- Sc4RhZnGa2 (space group R-3m, #166), neutral point defect V(Zn), supercell of 32 atoms: r2SCAN meta-GGA average nearest-neighbor outward relaxation at the defect site -0.035 Å, maximum displacement of a host atom from its unrelaxed position 0.052 Å
- InGaAl2N4 (space group I-42m), neutral Ga-on-Al antisite, 32-atom cell: r2SCAN meta-GGA average nearest-neighbor outward relaxation at the defect site 0.050 Å, maximum displacement of a host atom from its unrelaxed position 0.050 Å